According to HSE06 on r2SCAN geometries, an O atom (neighbours Ga at 1.80 Å (which has 4 O), Zn at 1.93 Å (4 O), Zn at 1.93 Å (4 O); 2.57 Å from the defect) at an O vacancy holding one H (charge +1; as H on metal; the missing O was bonded to 1 Ga and 2 Zn; nearest metals Ga at 1.6 Å, Zn at 2.0 Å, Zn at 2.1 Å, Zn at 3.4 Å and Ga at 3.6 Å) in amorphous InGaZnO4 with a low mass density of 5.24 g cm⁻³ (remark: such values missed their lab check; a learned potential made the glass) has a ¹⁷O quadrupolar coupling constant C_Q of 5.71 MHz and a quadrupole asymmetry parameter η of 0.48.